We ran r²SCAN-D4//ωB97X-D3(BJ) on the gas-phase dissociative ionization e⁻ + CF3COOH → CF3 + HOCO⁺ + 2 e⁻ (parent molecule: trifluoroacetic acid) and found that its thermochemical threshold energy at 0 K is 11.71 eV.
When an O atom (bonded to 2 In, 1 Ga and 1 Zn; 2.87 Å from the defect) (the lower in coupling of 2 such) at an O vacancy holding one H (charge +1; as H on metal; the missing O was bonded to 2 In and 1 Ga; nearest metals Ga at 1.9 Å, In at 2.0 Å, In at 2.4 Å, Ga at 3.3 Å and Zn at 3.4 Å) in non-crystalline InGaZnO4 formed by cooling at 3 kelvin per picosecond is calculated with r²SCAN (remark: such values missed their lab check; a learned potential made the glass; the sign means little, as η is near 1), the quadrupole coupling C_Q of ¹⁷O is -2.52 MHz and the field-gradient asymmetry η is 0.94.